Simulation summary

formula & symmetry & system & theory & remark & result \\
\hline
SiH$_3$OH* → SiH$_2$OH* + H* on Mo(110) & - & - & harmonic transition-state theory on r²SCAN+rVV10//rev-vdW-DF2 & the same calculation in rev-vdW-DF2 missed its lab check on barriers; it probably has a faster way to split & log10 of the rate constant of the forward reaction in s⁻¹ at 200 °C 10.4; log10 of the rate constant of the forward reaction in s⁻¹ at 300 °C 10.7; log10 of the rate constant of the forward reaction in s⁻¹ at 400 °C 10.9; log₁₀(k_−1/s⁻¹), reverse step, per site with θ = 1 for each reacting adsorbate, T = 300 °C 7.2; log10 of the reaction probability per incident gas molecule at 300 °C 0.0 \\
reaction 2 IrAl(s) + Ir(CH2CHCH2)(CO)3(g) → Al2O3(s) + 3 Ir(s) + 19/4 C(s) + 5/4 CH4(g) & - & - & rev-vdW-DF2 & this method missed its lab check, putting depositions too far uphill & reaction energy without zero-point or thermal corrections -10.09 eV; reaction free energy at 200 °C with each gas at 1 bar -9.28 eV; reaction free energy at 300 °C with each gas at 1 bar -9.12 eV; reaction free energy at 400 °C with each gas at 1 bar -8.95 eV \\
nitrogen-doped germanium (Fd-3m) with a substitutional dopant concentration of 8.1×10²⁰ cm⁻³ (1.85 at.%) & - & neutral dopants arranged periodically, fixed undoped r2SCAN cell, without spin-orbit interaction, E$_c$ evaluated at L & LAK on r²SCAN geometries & not checked against measurements & doped-to-undoped conduction band velocity ratio at the filling level for one electron per dopant, corrected for supercell band folding 0.83; unfolded CB spectral weight at E$_F$ assuming 1 e⁻ per dopant 67 %; site-projected CB weight on N (at the filling level for 1 electron/dopant) 6.1 %; projection of the pristine host conduction band onto the atom the dopant replaces, at the Fermi energy assuming one electron per dopant 1.9 % \\
a shorted capacitor of tetragonal (P4mm) BaTiO3 (001) between SrO-ended SrRuO3(001) electrodes & - & 17 cation planes thick, ending in TiO2, cubic perovskite SrRuO3 strained to fit the film, abrupt single-domain model, with Hf in place of all the outermost cations at its top interface, polarized toward the top interface, planes counted from the interface that the polarization points away from & r²SCAN+rVV10 & not checked against measurements & cation ⟨q$_{Bader}$⟩ in cation layer 1 2.30 e; cation ⟨q$_{Bader}$⟩ in cation layer 2 1.56 e; cation ⟨q$_{Bader}$⟩ in cation layer 3 2.30 e; cation ⟨q$_{Bader}$⟩ in cation layer 4 1.56 e; cation ⟨q$_{Bader}$⟩ in cation layer 5 2.30 e; cation ⟨q$_{Bader}$⟩ in cation layer 6 1.56 e \\
wurtzite Al$_{0.75}$Sc$_{0.25}$N:Hf with 6.25% cation-site substitution and 2.08% of cation sites vacant for charge compensation & - & (0001) film, -3% biaxial strain, one Al$_{32}$Sc$_{12}$Hf$_3$N$_{48}$ SQS & r²SCAN+rVV10 & not checked against measurements & c-axis longitudinal acoustic velocity with piezoelectric stiffening 8.59 km/s \\
orthorhombic TiSi & Pnma & Ti-on-Si antisite defect (Ti$_\text{Si}$) & RPBE + defect scattering theory & not checked against measurements; only the initial slope, as a whole at.% may add far less; it's magnetic in only some functionals & isotropic average of the dilute-limit defect resistivity per at.% 158 μΩ cm per at.% \\
TiN(001)/a-Al$_2$O$_3$/TiN(001) MIM structure & - & O atom (bonded to 2 Al at 1.76 to 1.79 Å and 1 Ti at 2.18 Å; 2.1 Å into the amorphous Al2O3 from the electrode's outer plane) in a stack & LAK ΔSCF on r²SCAN geometries & atoms' shifts narrowly missed their lab check; one small model of the interface; the stack has a lower, rebuilt form; the oxide's binding energies are probably too high & XPS binding energy of O 1s with respect to the Fermi level, calibrated to a single experimental line 531.28 eV \\
surface decomposition of SiCl$_3$F* to SiCl$_3$* + F* on the Si termination of Mo$_3$Si(110) & - & - & RPBE//rev-vdW-DF2 & DFT didn't follow the whole path & E$_{TS}$ − E(gas-phase reactant) 0.96 eV \\
reaction of MoO$_2$I$_2$ with Si$_2$H$_6$ to form MoO$_2$(SiH$_3$)I and SiH$_3$I in the gas phase & - & - & PW6B95-D3(BJ)//ωB97X-D3(BJ) & not checked against measurements; a species has a lower, rearranged form & ΔH$_{rxn}$ at 298 K 40.8 kJ/mol \\
gas-phase dissociation Me2S → SMe + CH3 & - & parent molecule: dimethyl sulfide & B2GP-PLYP-D3(BJ)//ωB97X-D3(BJ) & not checked against measurements & bond dissociation energy (BDE) at 0 K 2.98 eV \\
gaseous GeF4(PMe3)⁺ & - & doublet, in loosely held pieces, cation of: tetrafluoro(trimethylphosphine)germanium & ωB97X-D3(BJ) & - & minimum internuclear distance r$_{min}$(Ge–F) 1.684 Å; internuclear separation R(Ge–P) 3.896 Å \\
the aqueous reaction HF + Y(OH)2(OSi(OH)3)(H2O) → Si(OH)4 + YF(OH)2(H2O) & - & undissociated molecules at 1 mol/L in pure water, no explicit solvent & ωB97M-V/C-PCM//B3LYP-D4 & checked against only a few measurements & reaction Gibbs energy Δ$_r$G at 25 °C -47.7 kJ/mol \\
O(2×2)/Ru(0001) surface with hcp-site O at 1/4 ML coverage & - & surface Ru atom (bonded to O and 9 Ru, and to F of the adsorbate; 1.1 Å below the adsorbate-free surface's top heavy atom) beside intact adsorbed MoF6, coverage = 0.99/nm2 & r²SCAN+rVV10 & partly dissociated, with a bond stretched by over 18% & Ru–O bond length 2.02 Å; Ru-Ru bond length (min) 2.57 Å; maximum Ru–Ru bond length 2.87 Å; surface–adsorbate Ru–F bond length 2.14 Å \\
t-phase ZrO$_2$ (space group P42/nmc) with 6.25 cation% Al and 6.25 cation% Ta & - & zero pressure, one Zr$_{28}$Al$_2$Ta$_2$O$_{64}$ SQS & r²SCAN+rVV10 & this method missed its lab check & relative energy with respect to the ferroelectric Pca2_1 phase -0.9 meV per formula unit \\
t-phase HfO$_2$ (space group P42/nmc) with 3.12 cation% Al and 3.12 cation% Ta & - & zero pressure, one Hf$_{30}$AlTaO$_{64}$ SQS & r²SCAN+rVV10 & the tetragonal cell is distorted, and is tetragonal only on average & ρ 10.320 g/cm^3 \\
suspended 5-cation-layer-thick membrane cut parallel to the (110) plane of polar orthorhombic HfO$_2$ (Pmn2_1) & - & 4 adsorbed H$_2$O per face per 47 Å² surface unit cell, indices based on a 3.4 × 5.1 × 3.8 Å unit cell & r²SCAN+rVV10 & not checked against measurements & relative energy (references: bulk monoclinic P21/c and free H$_2$O, 0 K) 7.4 meV per cation; E$_{rel}$ of the parent crystal (reference: bulk monoclinic P21/c) 109.9 meV per cation \\